{"formula": "Pb3MgSnS5", "sg": "R3m", "case": "on the lattice of Pb3CdSnS5", "xc": "LC-ωPBE", "theoretical electronic band gap [eV]": 4.5}
{"formula": "ZnSnBi2", "sg": "I-42d", "case": "-1.5% uniaxial strain along [001]", "xc": "DFT-PBEsol", "theoretical electronic band gap [eV]": 0.0}
{"formula": "Nb2S5", "sg": "Fdd2", "xc": "sX-LDA", "theoretical electronic band gap [eV]": 1.1}
{"formula": "ordered Ba0.5Sr1.5Zn", "sg": "P4mm", "case": "uniaxially strained by +2% along [001], zero transverse strain", "xc": "DFT-HSE06", "theoretical electronic band gap [eV]": 0.0}